Within DFT-PBE, the (100) surface of Ga6P5As [C2] (5.9 Å film) is found to have a mean nearest-neighbor separation of 2.372 Å, an extent of the slab's atomic coordinates along the surface normal of 4.335 Å and a separation of the closest pair of atoms of 2.351 Å.

Within PET-OMat-S (machine-learned potential), the CGeSn2 (10-10) surface [P6_3mc] (6.8 Å thick layer) is found to have a surface energy σ of 0.55 J/m^2.

NbWS2Se2 [Cm] was studied in optB86b-vdW, where its calculated bandgap equals 0.00 eV.

Within HSE06@PBE, the AsIMg2 (11-20) surface [R3m] (8.8 Å thick layer) is found to have a calculated bandgap of 2.10 eV.

SrAg2 [Imma] was studied in DFT-PBE, where its average DOS within approximately ±0.2 eV of the Fermi level equals 0.361 states/eV per atom.

A two-dimensional crystal of BiSSbTe2 was studied in DFT (LDA), where its E_vac − E_VBM equals 5.45 eV.

TeZr [P-6m2] was studied in DFT-PBE, where its formation energy equals -0.91 eV/atom.

Cr_Cd in monteponite (CdO) (12.5% Cr-doped) was studied in DFT-PBEsol, where its length of lattice vector a equals 4.649 Å, its mean dopant-site bond length (CN = 6) equals 2.081 Å and its change in average atomic volume equals -2.361 %.

Within DFT-r2SCAN, ordered Si0.5Ge0.5 [R-3m] is found to have a length of lattice vector a of 3.928 Å and a lattice parameter c of 38.43 Å.

Within revPBE, the AlAs3GaIn (0 1 0) surface [Cm] (6.2 Å thick layer) (remark: doubtful: it includes the strain energy of another functional's geometry) is found to have a surface energy σ of 0.52 J/m^2.

the thortveitite-type In2O7Si2 (1 1 0) surface (10.5 Å thick layer) was studied in DFT-PBE, where its conduction band minimum below the vacuum level equals 5.16 eV.

Within HSEsol, C2SiTi [R3m] is found to have a calculated maximum bandgap in the neighbourhood of the Fermi energy of 2.084 eV and a calculated HOMO-LUMO gap of 2.084 eV.